DFT results

* AuPS2 [Pm]: r²SCAN+D4 conduction-band effective mass 0.35 m_e
* half-Heusler TiIrSb [F-43m]: hybrid DFT (HSE06) conduction-band effective mass 0.63 m_e
* VRbF$_6$ [R$\bar{3}$m, #166]: hybrid DFT (HSE06) (remark: doubtful) conduction-band effective mass 7.81 m_e
* Na2PbBr4 [Cmmm]: MS1 conduction-band effective mass 0.61 m_e
* Al$_2$GaSc$_3$N$_6$ [P3m1, #156]: r²SCAN+SOC conduction-band effective mass 1.14 m_e
* Be$_2$Na$_2$PAs [P$\bar{6}$m2, #187]: DFT (r2SCAN) conduction-band effective mass 0.55 m_e
* Sn$_2$Ge$_4$SeTe$_5$ [P3m1, #156]: HISS conduction-band effective mass 0.21 m_e
* ordered Al$_{0.25}$Ga$_{0.75}$O [C2, #5]: r²SCAN+D3(BJ)-ATM conduction-band effective mass 0.35 m_e